Calculated properties

1. rhombohedral Al5Mo in R-3c, rhombohedral, (V_Mo + O_i) complex: DFT (r2SCAN) (remark: not checked against measurements) relative formation energy of O (most stable site = 0) under extreme Al-rich conditions, at which a native defect forms at no energy cost 0.12 eV, relative formation energy of O (most stable site = 0) under extreme Mo-rich conditions, at which a native defect forms at no energy cost 2.85 eV, formation energy above that of the most favorable O site, for chemical potentials at the middle of their allowed range 1.48 eV